optB88-vdW//r²SCAN+rVV10 gives MoO2Cl2 adsorbed on a full inhibitor layer of aniline (bound by aniline → C6H6N* + H*; 1.7 per nm²), less one molecule per cell, on bare noncrystalline HfO2 (cell footprint 1.19 nm²) (remark: not checked against measurements; one patch of a glass that a learned potential made; the reference layer relaxed to a lower form) an E_ads of the molecule (negative = bound) of -1.92 eV.